Computed values

## Ti-substituted Hf site at the (110) twin boundary of monoclinic-phase HfO2, substituting for Hf 1.8 Å from the boundary plane, charge state 0, 1 solute per 1.15 nm²
DFT-r2SCAN results
remark: not checked against measurements
bulk-to-segregation-site energy difference for the solute, substitutional in bulk HfO2 as reference (negative = exothermic segregation): 0.09 eV

## ZnF2 (110), reaction Zn* + 2 F* + 2 Hacnac(g) → Zn vacancy + Zn(acnac)2(g) + 2 HF(g) (acnac = 4-iminopent-2-en-2-olate) at a top Zn atom (originally bonded to 5 F), in-plane supercell area: 1.65 nm2
rev-vdW-DF2//r2SCAN+rVV10 results
remark: r2SCAN+rVV10 missed its lab check on which materials etch
energy change of the overall reaction per etched atom: 2.40 eV

## α-quartz SiO2, vacancy–hydrogen defect pair (V_Si–H_i), M_tot = 1 μ_B at q = -2, M_tot = 0 μ_B at q = -3, metastable state at q = -3
DFT-r2SCAN results
remark: one charge is never the lowest (negative U); an unsure charge correction; one vibration describes it poorly; such values missed their lab check
S (q = -2, from the q = -3 geometry): 18
effective phonon energy at charge -2, -2/-3 configuration coordinate: 42 meV
S (q = -3, from the q = -2 geometry): 100
effective phonon energy at charge -3, -2/-3 configuration coordinate: 22 meV

## hexagonal La2O3, nitrogen–nitrogen defect pair (N_O–N_O), charge -1, spin 1/2, on the O site with 6 La at a mean 2.73 Å and the O site with 4 La at a mean 2.39 Å, about Cs symmetry, nucleus: N with 6 La at 2.73 to 2.79 Å, 1 O at 3.07 Å and 1 N at 3.12 Å, part of the defect and with the most spin
DD-PBE0 on HSE06 geometries results
remark: this charge is never the stable one
a_iso(¹⁴N): 13.2 MHz
dipolar hyperfine coupling T of ¹⁴N (A∥ = A_iso + 2T): 34.7 MHz
¹⁴N NQCC: 6.01 MHz
∫(ρ↑ − ρ↓) dV over the atom's Voronoi cell: 0.857 electrons

## wurtzite AlN, boron–vacancy defect pair (B_Al–V_N), q = +3, point group Cs
HSE06 at r2SCAN's lattice results
⟨d(B–N)⟩ over 3 N neighbors of the defect B: 1.523 angstrom

## InGaZnO4 (amorphous, low density, 5.53 g/cm³), O atom (bonded to 1 Ga and 2 Zn; to 1 Ga and 3 Zn without the defect; 2.89 Å from the defect) at interstitial H (charge +1; as a hydroxyl; nearest metals Ga at 2.3 Å, Zn at 2.3 Å, Zn at 2.7 Å, Ga at 2.8 Å and In at 3.0 Å)
DFT-r2SCAN results
remark: not checked against measurements; a learned potential made the glass; without the cell's charged background, about 0.2 eV higher per unit of positive charge; with the core hole its sign may differ
initial-state oxygen 1s core-electron binding energy minus its mean value in the film without defects: -0.08 eV
change in the atom's initial-state O 1s binding energy on introducing the defect: -0.04 eV

## CHCCHCHCHO(a) → CHCCHCHCO(a) + H(a) on the Pt(111) facet
optB88-vdW//rev-vdW-DF2 results
remark: not checked against measurements
surface reaction energy ΔE, each adsorbate in its own cell: -0.62 eV

## amorphous-phase Hf2Si2O5N2, reaction Hf-N + HCl → Hf-Cl + H-N of one molecule with one Hf-N bond, at one 2.55 Å bond picked as typical, with the attacked Hf bonded to 3 N and 3 O, and the leaving N to 2 Si and 2 Hf at angles of 94°, 97° and 132° to the bond
r2SCAN+rVV10 results
remark: a learned potential made the glass
calculated band gap at Γ of the host cell before the molecule is added: 3.14 eV

## perovskite KTaO3 with 6 Na for K in 8 formula units, one quasi-random cell, stress-free, space group P42mc
r2SCAN+rVV10 results
remark: not checked against measurements
largest O displacement magnitude u_max from ideal positions: 0.36 angstrom

## ScAl7N8 [Cm], interstitial Ar, an ordered alloy
DD-RSH-CAM results
remark: the carriers may be the host's own; a lower state may be missing; the guest may have taken a host atom's site; a charge may not be stable; not converged with the cell's size; this method missed its lab check
(2+/1+) double donor level above the valence band: 2.36 eV
(2+/1+) double donor level below the conduction band: 3.65 eV

## luzonite-type Ga3AlAs4, strontium substitutional on gallium (Sr_Ga), ordered alloy
DFT-HSE06 results
remark: a lower state may be missing; not checked against measurements
E_ZPL (electron capture, initial charge 0): 1.23 eV
structural relaxation energy after a defect of charge 0 captures an electron: 0.10 eV
peak photon energy emitted if electron capture by the 0 charge state is radiative: 1.12 eV
full width at half maximum of the emission band at 300 K for electron capture at charge 0: 0.17 eV

## amorphous In-Ga-Zn-O (In:Ga:Zn = 10:1:1), hydroxyl's O at interstitial H (charge -1; with two electrons trapped on metals)
HSE06 ΔSCF on r2SCAN geometries results
remark: a learned potential made the glass; without the cell's charged background, about 0.2 eV higher per unit of positive charge; most sites may ionize in a larger cell; some sites aren't minima in HSE06; most sites include a lasting rearrangement of the glass; most sites are probably less stable than at charge +1
O 1s BE shift vs. the defect-free film's O mean (average of 30 sites): 1.27 eV
O 1s chemical shift with respect to the average O 1s binding energy in the defect-free film, lowest of 30 sites: 0.40 eV
O 1s core-level binding energy shift relative to the O average in the defect-free film (maximum over 30 sites): 2.19 eV
mean O 1s binding energy of the 7 sites bound to 2 In minus that of all O atoms in the defect-free film: 1.00 eV
O 1s XPS binding energy shift from the oxygen average of the defect-free film, mean of the 3 sites coordinated to 2 In and 1 Ga: 0.96 eV
O 1s XPS binding energy shift from the oxygen average of the defect-free film, mean of the 8 sites coordinated to 2 In and 1 Zn: 1.34 eV